Simulation summary

W2AlSi3 (P4mm)
functional: r2SCAN meta-GGA
enthalpy of formation: -0.27 eV per atom